Calculated properties

- CoCr₂Mn [P4mm, No. 99]: DFT (r2SCAN) density of electronic states at ε_F 0.38 per eV per atom
- C6H21BN3P [Cc]: r2SCAN+rVV10 C11 24.4 GPa, C12 7.9 GPa, C13 1.9 GPa, C22 15.1 GPa, C23 6.5 GPa, C33 19.9 GPa
- C₁₆H₁₄Cl₂O₃ [P2₁, No. 4]: r2SCAN+rVV10 average volume of carbon atoms by Bader partitioning 9.2 Å^3, average volume of hydrogen atoms by Bader partitioning 5.7 Å^3, average volume of oxygen atoms by Bader partitioning 15.2 Å^3, average volume of chlorine atoms by Bader partitioning 30.3 Å^3
- Pd2GaAl8 [C2/m]: DFT (r2SCAN) ε_1 at 633 nm -7.5, dielectric loss factor ε″ at 633 nm wavelength 41
- Br₂I₄Rb₂Te [C2/m, No. 12]: r2SCAN+rVV10 volume 40 Å³ per atom
- Li3Fe2HP4O14 [P-1]: r2SCAN+U shifted to the HSE06 gap direct optical absorption onset E_onset at 1 μm⁻¹ 4.50 eV, calculated absorption threshold measured from the band-gap energy 0.15 eV, direct optical absorption onset E_onset at 10 μm⁻¹ 7.07 eV, direct absorption coefficient at 589 nm 0.00 per μm, η_max of an ideal 0.5 μm thick solar cell (direct transitions only) 0.0 %
- Cu2PuS3 [P21/m]: r2SCAN+rVV10 absolute value of the spin moment μ_S at the Pu site (SOC included) 3.97 Bohr magnetons, net spin moment with SOC 3.86 μB per formula unit
- AgScZr [Cmcm, No. 63]: DFT (r2SCAN) perceptual lightness L* 80, CIELAB red-green coordinate a* 0.00, b* coordinate in CIELAB colour space -1, colour coordinate C* (CIELAB) 1
- Mn₃MoTi₂ [P4/mmm, No. 123]: DFT (r2SCAN) local magnetic moment on Ti -0.39 Bohr magnetons, local magnetic moment on Mo -0.22 Bohr magnetons
- Cd₃Cu₂P₁₀ [R3m, No. 160]: DFT (r2SCAN) n-type DOS effective mass 0.57 m_e, effective density of states in the conduction band at 300 K 1.1e+19 cm^-3, energy offset of the second conduction band from the first 0.80 eV, hole eff. mass 0.52 m_e, DOS effective mass m*_DOS (holes) 2.0 m_e, effective valence band density of states (300 K) 7.2e+19 cm^-3
- BaH2Br4 [Fdd2]: hybrid DFT (HSE06) calculated band gap E_g 5.5 eV
- Fr2Li2P2S6 [C2/m]: r2SCAN+rVV10 n-type DOS effective mass 1.5 m_e, effective density of states in the conduction band at 300 K 4.8e+19 cm^-3, energy offset of the second conduction band from the first 0.43 eV, hole eff. mass 1.9 m_e, DOS effective mass m*_DOS (holes) 3.7 m_e, effective valence band density of states (300 K) 1.7e+20 cm^-3
- Au₄Cu₅Pt [P4/mmm, No. 123]: DFT (r2SCAN) interband contribution to ε_2 at 3 eV 8.0, interband contribution to ε_2 at 5 eV 4.9
- La₃Mg [C2/m, No. 12]: DFT (r2SCAN) interband contribution to ε_2 at 3 eV 7.1, interband contribution to ε_2 at 5 eV 3.3
- Al₃B₄O₁₂Pu [C2, No. 5]: DFT (r2SCAN) local magnetic moment on Pu 4.43 Bohr magnetons
- TiTa2Pt [P42/mmc]: DFT (r2SCAN) average volume of titanium atoms by Bader partitioning 11.1 Å^3, average volume of tantalum atoms by Bader partitioning 15.9 Å^3, average volume of platinum atoms by Bader partitioning 24.2 Å^3
- MgCoSnF6 [P312]: r2SCAN+U average volume of magnesium atoms by Bader partitioning 4.5 Å^3, average volume of cobalt atoms by Bader partitioning 9.3 Å^3, average volume of tin atoms by Bader partitioning 20.0 Å^3, average volume of fluorine atoms by Bader partitioning 15.2 Å^3
- C₂₄H₂₄Cl₂CuN₈O₁₀ [P-1, No. 2]: r2SCAN+rVV10 energy offset ΔE to the next same-spin valence band 0.00 eV, energy offset to the valence-band maximum of the other spin channel 0.03 eV
- AsLiMgO₄ [Cmcm, No. 63]: r2SCAN shifted to the HSE06 gap direct optical absorption onset E_onset at 1 μm⁻¹ 5.71 eV, calculated absorption threshold measured from the band-gap energy 0.26 eV, direct optical absorption onset E_onset at 10 μm⁻¹ 6.78 eV, direct absorption coefficient at 589 nm 0.00 per μm, η_max of an ideal 0.5 μm thick solar cell (direct transitions only) 0.0 %
- C₂H₃CuO₂ [P2₁/m, No. 11]: r2SCAN+rVV10 minimum hydrogen–carbon bond distance d_min 1.09 Å, minimum carbon–oxygen bond distance d_min 1.26 Å, minimum copper–oxygen bond distance d_min 1.87 Å
- Al₂Pd₆Ti [C2/m, No. 12]: DFT (r2SCAN) volume 15 Å³ per atom
- BaMg5Zn2 [Immm]: DFT (r2SCAN) unscreened Drude plasma energy 5.03 eV, minimum Drude plasma frequency over polarization directions 4.51 eV, lowest plasmon excitation energy 10.12 eV, −ε_1/ε_2 at 633 nm 0.79, solar absorptivity of the opaque material 28 %, luminous transmittance T_lum for a 10 nm thin film 26 %
- CaCu₂ [P6/mmm, No. 191]: DFT (r2SCAN) spectral reflectance R(λ) at 450 nm 53 %, spectral reflectance R(λ) at 550 nm 57 %, spectral reflectance R(λ) at 633 nm 59 %, spectral reflectance R(λ) at 650 nm 60 %
- InO₆PtSr₂ [Fm-3m, No. 225]: DFT (r2SCAN) local magnetic moment on Pt 0.33 Bohr magnetons, local magnetic moment on O 0.09 Bohr magnetons